Simulation summary

We ran r²SCAN on MgCdZnAs2 (space group P42/nmc) and found that its E_b (hydrogenic donor) is 0.7 meV, its orbit radius of a donor electron in the hydrogenic model is 328.9 Å and its total (electronic + ionic) dielectric constant ε_0 for screening of a point charge is 32.7. We ran r²SCAN on orthorhombic GeO2 (space group #62) and found that its E_b (hydrogenic donor) is 53.2 meV, its orbit radius of a donor electron in the hydrogenic model is 13.6 Å and its total (electronic + ionic) dielectric constant ε_0 for screening of a point charge is 9.9. When monoclinic ordered ZnGa0.5Al0.5AsS (space group #6) is calculated with r²SCAN, the E_b (hydrogenic donor) is 20.1 meV, the orbit radius of a donor electron in the hydrogenic model is 34.6 Å and the total (electronic + ionic) dielectric constant ε_0 for screening of a point charge is 10.3. When rhombohedral ZnHfO3 (space group #148) is calculated with r²SCAN, the E_b (hydrogenic donor) is 19.3 meV, the orbit radius of a donor electron in the hydrogenic model is 18.8 Å and the total (electronic + ionic) dielectric constant ε_0 for screening of a point charge is 19.6. When tetragonal MgGa2GeP4 (space group #82) is calculated with r²SCAN+rVV10, the E_b (hydrogenic donor) is 22.9 meV, the orbit radius of a donor electron in the hydrogenic model is 27.5 Å and the total (electronic + ionic) dielectric constant ε_0 for screening of a point charge is 11.3. We ran r²SCAN+rVV10 on B1 MgSe and found that its E_b (hydrogenic donor) is 19.0 meV, its orbit radius of a donor electron in the hydrogenic model is 22.8 Å and its total (electronic + ionic) dielectric constant ε_0 for screening of a point charge is 16.3. We ran r²SCAN on tetragonal LiBeGaAs2 (space group #115) and found that its E_b (hydrogenic donor) is 18.0 meV, its orbit radius of a donor electron in the hydrogenic model is 29.5 Å and its total (electronic + ionic) dielectric constant ε_0 for screening of a point charge is 13.5. We ran r²SCAN+rVV10 on monoclinic Pb2CdS3 (space group #12) and found that its E_b (hydrogenic donor) is 1.0 meV, its orbit radius of a donor electron in the hydrogenic model is 95.4 Å and its total (electronic + ionic) dielectric constant ε_0 for screening of a point charge is 71.9. When orthorhombic Ac2HfS5 (space group #62) is calculated with r²SCAN, the E_b (hydrogenic donor) is 33.8 meV, the orbit radius of a donor electron in the hydrogenic model is 11.0 Å and the total (electronic + ionic) dielectric constant ε_0 for screening of a point charge is 19.2. We ran r²SCAN on tetragonal CaCu2O2 (space group #141) and found that its E_b (hydrogenic donor) is 11.2 meV, its orbit radius of a donor electron in the hydrogenic model is 32.8 Å and its total (electronic + ionic) dielectric constant ε_0 for screening of a point charge is 20.1. When orthorhombic SiC (space group #55) is calculated with r²SCAN, the E_b (hydrogenic donor) is 53.2 meV, the orbit radius of a donor electron in the hydrogenic model is 13.5 Å and the total (electronic + ionic) dielectric constant ε_0 for screening of a point charge is 10.0. We ran r²SCAN on ZnSnF4 (space group C2/c) and found that its E_b (hydrogenic donor) is 35.0 meV, its orbit radius of a donor electron in the hydrogenic model is 9.8 Å and its total (electronic + ionic) dielectric constant ε_0 for screening of a point charge is 21.9.